Simulation summary

Crystal & Space group & Theory & Remark & Result \\
\hline
BaSnS3 & Pnma & r2SCAN+rVV10 & - & energy separation between the two highest valence bands 0.00 eV \\
BiCrO3 & Pnma & r2SCAN+U & - & size of the Cr NMR quadrupolar coupling C_Q 0.845 MHz; max. NQR freq. (Cr) 0.433 MHz \\
MgGaAlTe2Se2 & C2, No. 5 & r2SCAN+rVV10 & - & bulk modulus (K) 36.3 GPa \\
C18H9BO3 & C2/c & r2SCAN+rVV10 & - & average Bader volume of C 10.2 Å3; average Bader volume of H 6.8 Å3; average Bader volume of B 2.2 Å3; average Bader volume of O 14.5 Å3 \\
Sc5Zr4 intermetallic & I4/mmm, No. 139 & r2SCAN & - & ΔE_f 0.06 eV/atom \\
La2PdIn2 intermetallic & C2/m, No. 12 & r2SCAN & - & In 5s orbital occupancy per atom 1.2; centroid of the occupied In 5s PDOS (E_F = 0) -5.47 eV; In 5p orbital occupancy per atom 2.1; centroid of the occupied In 5p PDOS (E_F = 0) -1.63 eV \\
ThPb3 intermetallic & Pm-3m, No. 221 & r2SCAN & - & D(E_F) 0.76 per eV per atom \\
Bi2Fe2Al2O9 (bismuth iron aluminum oxide) & Pbam, No. 55 & r2SCAN+U & - & theoretical bandgap energy 2.68 eV \\
La2PtCu3Sn4 & P-4m2 & r2SCAN & - & optical reflectivity R at 450 nm 47 %; optical reflectivity R at 550 nm 54 %; optical reflectivity R at 633 nm 55 %; optical reflectivity R at 650 nm 54 % \\
BaScSe2F & P4/mmm, No. 123 & r2SCAN & - & hole effective mass in the ab plane 0.34 m₀; hole mass parallel to the c-axis 1.9 m₀ \\
SrFe3Si2 (strontium iron silicide) & P63/mmc, No. 194 & r2SCAN & - & product of resistivity and electron mean free path along the least favourable axis 129 ×10⁻¹⁶ Ω m²; current spin polarisation P 41 % \\
Ti3Pt2Zn intermetallic & Pmma, No. 51 & r2SCAN & - & Ti 3d orbital occupancy per atom 3.0; centroid of the occupied Ti 3d PDOS (E_F = 0) -1.99 eV; Pt 5d orbital occupancy per atom 8.9; centroid of the occupied Pt 5d PDOS (E_F = 0) -4.27 eV; Zn 3d orbital occupancy per atom 9.9; centroid of the occupied Zn 3d PDOS (E_F = 0) -7.50 eV \\
RbNa7Co2O6 & C2/m & r2SCAN+U & - & electric field gradient V_zz at Rb 6.84 ×10²¹ V/m²; (V_xx − V_yy)/V_zz at the Rb site 0.21; size of the Rb NMR quadrupolar coupling C_Q 22.1 MHz; max. NQR freq. (Rb) 11.1 MHz; electric field gradient V_zz at Co 4.55 ×10²¹ V/m²; (V_xx − V_yy)/V_zz at the Co site 0.19 \\
YSc2MgGa4 & R-3m & r2SCAN & - & optical dielectric constant (real part, 633 nm) -3.4; imaginary part of the dielectric constant at a wavelength of 633 nm 25 \\
Rb2Ce2MnSe6 (rubidium cerium manganese selenide) & C2/m, No. 12 & r2SCAN+rVV10 & - & ΔE_f -1.58 eV/atom \\
Ca5In2Sn intermetallic & I4/mcm, No. 140 & r2SCAN & - & unscreened plasma energy of the conduction electrons 2.13 eV; lowest of the three principal unscreened plasma energies 1.96 eV; lowest volume plasmon energy E_p 10.72 eV; plasmonic quality factor −ε_1/ε_2 at 633 nm 0.12; total solar absorptance of an opaque surface 47 %; visible transmittance T_vis at a film thickness of 10 nm 31 % \\
C20H10N4O4 & Cmce, No. 64 & r2SCAN+rVV10 & - & electric field gradient V_zz at O -15.5 ×10²¹ V/m²; (V_xx − V_yy)/V_zz at the O site 0.09; size of the O NMR quadrupolar coupling C_Q 9.59 MHz; max. NQR freq. (O) 2.87 MHz \\
K2TlNbO4 (potassium thallium niobium oxide) & Fmm2, No. 42 & r2SCAN & - & Nb 4d orbital occupancy per atom 2.7; centroid of the occupied Nb 4d PDOS (E_VBM = 0) -3.02 eV; O 2p orbital occupancy per atom 4.9; centroid of the occupied O 2p PDOS (E_VBM = 0) -1.92 eV \\
Sr8Fe2Ru2O13 (strontium iron ruthenium oxide) & C2/m, No. 12 & r2SCAN with spin–orbit coupling & - & Fe orbital moment for magnetization along the b axis 0.018 μ_B; Ru orbital moment for magnetization along the b axis 0.111 μ_B; orbital contribution to the Fe magnetic moment with spins oriented along [1 0 −0.82] 0.016 μ_B; orbital contribution to the Ru magnetic moment with spins oriented along [1 0 −0.82] 0.016 μ_B \\
FeNi6Pd2 & C2/m & r2SCAN & - & shear modulus G 85.9 GPa; E-modulus 226 GPa; Poisson coefficient 0.31; density ρ 9.74 g cm⁻³; bulk modulus (K) 203 GPa; universal anisotropy index A^U 0.85 \\
Y2ScCuAl3Ge2 & Amm2 & r2SCAN & metallic, and in good metals electrons carry most of the heat & ratio of bulk to shear moduli (K/G) 1.57; longitudinal sound velocity 5.82 km s⁻¹; transverse sound velocity 3.42 km s⁻¹; mean sound velocity v_m 3.79 km s⁻¹; Debye characteristic temperature 424 K; minimum lattice thermal conductivity 1.0 W/mK \\
LaGeO3Cl & C2/m, No. 12 & HSE06 & - & theoretical direct gap E_g^dir 6.05 eV; theoretical band gap including spin-orbit coupling 5.78 eV \\
LiLaPH & P4/nmm, No. 129 & r2SCAN & - & m_n* parallel to the (001) plane 0.24 m₀; electron effective mass along [001] 9.7 m₀ \\
Sn4Sb2TeSe & Fmm2 & r2SCAN+rVV10 & - & Se 4p projected DOS at the Fermi level (states/eV per Se atom) 0.18 \\
NbPd2Pt3 & P21/m & r2SCAN & - & mean atoms-in-molecules (AIM) charge on Nb 1.68 e; mean atoms-in-molecules (AIM) charge on Pd -0.15 e; mean atoms-in-molecules (AIM) charge on Pt -0.46 e \\
Cu2HgGeTe2Se2 & C2 & r2SCAN+rVV10 & - & elastic constant C11 91.0 GPa; elastic constant C12 50.9 GPa; elastic constant C13 38.8 GPa; elastic constant C22 80.5 GPa; elastic constant C23 50.4 GPa; elastic constant C33 88.3 GPa \\
LaPt2AlSi (lanthanum platinum aluminum silicide) & P4/nmm, No. 129 & r2SCAN & - & plasma frequency 4.62 eV; v_F,rms 5.08 ×10⁵ m/s; figure of merit ρ_0λ 12.6 ×10⁻¹⁶ Ω m²; smallest principal plasma frequency 3.19 eV; maximum plasma frequency 5.18 eV; figure of merit ρλ along the optimal transport axis 10.1 ×10⁻¹⁶ Ω m² \\
sodium zinc orthosilicate & Pna21, No. 33 & r2SCAN & - & Zn 3d orbital occupancy per atom 9.9; centroid of the occupied Zn 3d PDOS (E_VBM = 0) -3.88 eV; Si 3p orbital occupancy per atom 0.9; centroid of the occupied Si 3p PDOS (E_VBM = 0) -3.70 eV; O 2p orbital occupancy per atom 5.3; centroid of the occupied O 2p PDOS (E_VBM = 0) -2.23 eV \\
TiV2W intermetallic & F-43m, No. 216 & r2SCAN & - & Ti 3d orbital occupancy per atom 3.0; centroid of the occupied Ti 3d PDOS (E_F = 0) -1.55 eV; V 3d orbital occupancy per atom 3.9; centroid of the occupied V 3d PDOS (E_F = 0) -1.44 eV; W 5d orbital occupancy per atom 5.2; centroid of the occupied W 5d PDOS (E_F = 0) -1.84 eV \\
Sr7Mn4O12 & P21/c & r2SCAN with spin–orbit coupling & - & MAE density 0.21 MJ/m³; magneto-crystalline anisotropy energy E_MCA 0.11 meV per magnetic atom \\
TaNb2Mo intermetallic & P4/mmm, No. 123 & r2SCAN & - & imaginary dielectric function ε_2 (interband only) at 3 eV 20; imaginary dielectric function ε_2 (interband only) at 5 eV 22 \\
Ca5MgCu4 intermetallic & C2/m, No. 12 & r2SCAN & - & electric field gradient V_zz at Mg 1.96 ×10²¹ V/m²; (V_xx − V_yy)/V_zz at the Mg site 0.56; size of the Mg NMR quadrupolar coupling C_Q 9.43 MHz; max. NQR freq. (Mg) 2.69 MHz \\